Crystal	System	Method	Remark	Result
a free-standing (100) film of 6 cation layers cut from monoclinic (P21/c) ZrO2	at +1.5% biaxial strain, bare	HSE06 on r2SCAN+rVV10 geometries	not checked against measurements; the k-mesh can miss a band edge	two-surface average ionization energy (IE) 8.27 eV; electron affinity E_vac − E_C (avg. of both sides) 3.34 eV; computed energy gap (counting any surface states) 4.92 eV
free-standing (010) slab of polar orthorhombic (Pca21) Hf0.5Zr0.5O2 with 6 cation layers	polarized along c, alternating planes of hafnium and zirconium, 1 oxygen per 27 Å² of each face exchanged for 2 fluorine apiece	one-shot HSE06 on r2SCAN+rVV10 orbitals and geometries	not checked against measurements; the k-mesh can miss a band edge	two-surface average ionization energy (IE) 9.71 eV; electron affinity E_vac − E_C (avg. of both sides) 3.87 eV; computed energy gap (counting any surface states) 5.85 eV
substrate-free HfO2 film 8 cation layers thick, cut parallel to the (011) plane of the monoclinic P21/c crystal	+1.5% equibiaxial strain, adsorbate-free	HSE06 on r2SCAN+rVV10 geometries	this method missed its lab check; the k-mesh can miss a band edge	ionization energy (IE) from the bulk VBM to the mean vacuum level of the two faces 6.91 eV
freestanding anatase-phase (I41/amd) TiO2 nanosheet with (101) faces and 4 cation layers	-2% equibiaxial strain, adsorbate-free	r2SCAN+rVV10	the same calculation in HSE06 missed its lab check; the k-mesh can miss a band edge	ionization energy (IE) from the bulk VBM to the mean vacuum level of the two faces 7.64 eV